Simulation summary

| Crystal | Method | Remark | Result |
|---|---|---|---|
| MoB contact on CdSe (10-10) | r2SCAN with HSE06 band edges | this method failed its lab check | Schottky barrier to the conduction band -0.10 eV; Schottky barrier to the valence band 1.52 eV |
| TiAl (101)/rhombohedral oxyfluoride-structured YOF (0001) | r2SCAN+rVV10 with HSE06 band edges | - | Schottky barrier to the conduction band 2.02 eV |
| P6422 TaSi2(10-11) on I4/mcm Ta5Si3(110) | r2SCAN+rVV10 | - | interface separation energy 4.26 J/m^2; shortest distance across the interface 2.41 Å; interfacial contact potential 0.75 eV |
| HfSe3 on HfS3 | r2SCAN+rVV10 with HSE06 band edges | this method failed a lab check: barrier for holes | band offset VBM(bottom layer) − VBM(top layer) -0.864 eV |
| LaPt2 on CdTe(001) | r2SCAN with HSE06 band edges | this method failed its lab check | Schottky barrier to the conduction band 0.37 eV; Schottky barrier to the valence band 0.87 eV |
| orthorhombic Ni2Si (001) contact on rhombohedral MnTiO3 (10-14) | r2SCAN+rVV10 with HSE06 band edges | this method failed a lab check: a barrier's change between two metals on one substrate | Schottky barrier to the conduction band 1.30 eV; Schottky barrier to the valence band 2.05 eV |
| Pt (001)/Ti-terminated orthorhombic perovskite-structured CaTiO3 (010) | r2SCAN+rVV10 | - | interface distance d_int 1.97 Å |
| tetragonal FePt (001)/cubic SnF3 (100) | r2SCAN+rVV10 | - | shortest distance across the interface 2.02 Å; interfacial dipole energy -0.07 eV |
| cubic BaSnO3 (100) deposited on monoclinic Al2O3 (100) | r2SCAN+rVV10 with HSE06 band edges | - | band offset VBM(film) − VBM(substrate) 0.36 eV; band offset CBM(film) − CBM(substrate) -3.69 eV |
| KxNa1−xNbO3 (x = 0.5)–LaxY1−xScO3 (x = 0.5) heterointerface on a (001) K0.5Na0.5NbO3 substrate | a dielectric-dependent hybrid + SOC | - | band offset VBM(first layer) − VBM(second layer) 0.067 eV; computed energy gap of the first layer 3.067 eV; computed energy gap of the second layer 6.356 eV |
| interface between a-Nb0.5Si0.5O1.93N0.21 and GaN | r2SCAN with hybrid band edges | a learned potential made the glass; this method failed a lab check: barrier for electrons | conduction band offset (insulator relative to the semiconductor) 1.672 eV |
| orthorhombic Ag3PS4 (100)/half-Heusler ThNiSn (100) | r2SCAN+rVV10 | - | interface separation energy 2.02 J/m^2; shortest distance across the interface 2.40 Å; interfacial dipole energy 1.26 eV |
| cubic BAs (111)B deposited on hexagonal BN (0001) | r2SCAN+rVV10 with HSE06 band edges | - | band offset VBM(film) − VBM(substrate) 1.32 eV; band offset CBM(film) − CBM(substrate) -2.44 eV |
| tetragonal ZrSiS (001)/cubic CsHgF3 (100) | r2SCAN+rVV10 | this method failed a lab check: work of separation | interface separation energy 1.23 J/m^2 |
| Bi(0001) on Mo-ended SrMoO3(001) (cubic perovskite structure) | r2SCAN+rVV10 | - | work of interfacial separation per unit area 0.95 J/m^2; Wad (capped at 2γ_metal) 0.62 J/m^2; Young contact angle θY 0 deg; interface distance d_int 2.78 Å |
| Ta5Si3 on Si(001), with segregated Se | r2SCAN | - | interface energy per unit area 1.44 J/m^2 |
| tetragonal CuAl2 (110)/trigonal V6C5 (10-12) | r2SCAN+rVV10 | - | interface separation energy 3.38 J/m^2; shortest distance across the interface 2.00 Å; interfacial contact potential 0.92 eV |
| hexagonal ScB2 (0001)/monoclinic Te2O5 (001) | r2SCAN+rVV10 | this method failed a lab check: work of separation | interface separation energy 3.17 J/m^2 |
| NiAl (110)/B-terminated aluminium diboride-structured ZrB2 (0001) | r2SCAN+rVV10 | - | work of interfacial separation per unit area 4.17 J/m^2; Wad (capped at 2γ_metal) 4.00 J/m^2; Young contact angle θY 0 deg; interface distance d_int 1.81 Å |
| single-layer WSe2 in contact with Pd (100) | r2SCAN+rVV10 with HSE06 band edges | this method failed a lab check: a barrier's change between two contacts, against spectra | Schottky barrier to the conduction band 1.089 eV; Schottky barrier to the valence band 0.66 eV |
| ErAs contact on InAs (001) | r2SCAN with HSE06 band edges | this method failed a lab check: a barrier's change between two contacts on one III–V crystal; this method failed a lab check: a barrier's change between two nitrides or other such compounds on Si or Ge; 4f levels left out | Schottky barrier to the conduction band -0.12 eV; Schottky barrier to the valence band 0.37 eV |
| D03-ordered Fe3Al (111)/hexagonal TaSi2 (0001) | r2SCAN+rVV10 | - | interface separation energy 4.58 J/m^2; shortest distance across the interface 2.28 Å; interfacial contact potential -0.37 eV |
| P63/mmc La(0001) on Pm-3m LaSn3(111) | r2SCAN+rVV10 | - | interface separation energy 1.77 J/m^2; shortest distance across the interface 3.18 Å; interfacial contact potential -0.36 eV |
| HgxCd1−xTe (x = 0.625)–MgTe heterointerface on a (110) CdTe substrate | HSE06 + SOC | - | band offset CBM(second layer) − CBM(first layer) 1.710 eV; band offset VBM(first layer) − VBM(second layer) 0.971 eV; computed energy gap of the first layer 0.210 eV; computed energy gap of the second layer 2.891 eV |